Simulation summary

MoIn6O12 (space group R-3, No. 148), Mn_{In} by r2SCAN with HSE06 band edges (remark: further charges may be stable) => (+1/0) defect level above the top of the valence band 2.15 eV, (+1/0) defect level below the bottom of the conduction band 1.52 eV
AlZn2CuSe4 (space group I-42m, No. 121), V_{Zn} by HSE06 (remark: further charges may be stable) => (-1/-2) defect level above the top of the valence band 0.73 eV, (-1/-2) defect level below the bottom of the conduction band 1.50 eV
ordered ZnSe0.25S0.75 (space group R3m, No. 160), Se_{i} by r2SCAN with HSE06 band edges => (+2/+1) defect level above the top of the valence band 0.09 eV, (+2/+1) defect level below the bottom of the conduction band 2.63 eV, (+1/0) defect level above the top of the valence band 0.40 eV, (+1/0) defect level below the bottom of the conduction band 2.32 eV
Cd2HgO3 (space group R-3m, No. 166), In_{Cd} by DD-RSH-CAM (remark: further charges may be stable) => (+1/0) defect level above the top of the valence band 1.97 eV, (+1/0) defect level below the bottom of the conduction band 0.02 eV
hexagonal lanthanum(III) oxide (space group P-3m1, No. 164), O_{i}-Si_{La} associate by HSE06 (remark: the host may rearrange around O_i(+2)) => binding energy Eb (positive = bound) for Si_{La}^{+1} + O_{i}^{+2} -> (Si_{La}-O_{i})^{+3} -0.25 eV
Ni4MgO8 (space group R-3m, No. 166) by r2SCAN+U => magnetization M 0.00 Bohr magnetons per atom
CuTiF6 (copper(II) hexafluorotitanate) (space group P-1, No. 2), (100) surface plane, terminated by half a plane of Cu, with F beneath, from the bulk band edges by HSE06 => EA 5.58 eV
C14H16CdN2O6S (space group C2/c), (100) surface, ending in 2 H over C2H, H and H by r2SCAN+rVV10 => offset of the empty surface band minimum below the bulk CBM 0.13 eV, isotropic surface stress f (tensile positive) 0.2 N/m
Th2S3-type titanium sesquioxide, (100) surface plane, O-terminated, with Ti beneath, from the bulk band edges by r2SCAN+U => ionization potential (IP) 4.63 eV
MgSc2S4 (space group Fd-3m), F on S's site by HSE06 => (+1/0) defect level above the top of the valence band 2.59 eV, (+1/0) defect level below the bottom of the conduction band 0.04 eV
SrBa2As4 (space group Fdd2, No. 43), Si_{As}, site 16b at 0.08 0 0.01 by r2SCAN+rVV10 with HSE06 band edges => unpaired electron count at charge +1 0.00, unpaired electron count at charge 0 1, unpaired electron count at charge -1 0.00
AlMgAgF6 (space group P-31c, No. 163), (0001) surface plane, terminated by half a plane of Ag, with 3 F beneath, from the bulk band edges by r2SCAN => ionization potential (IP) 5.68 eV